Crystal; Symmetry; Case; Method; Remark; Substitution energy [eV]
AlB2-type ScB2; -; ruthenium on the scandium site, 1 out of 8; HSE06; doubtful: it includes the strain energy of another functional's geometry; 0.9
Al3Ru2; I4/mmm, tetragonal; gold on the ruthenium site, 1 out of 18; r2SCAN; -; 0.7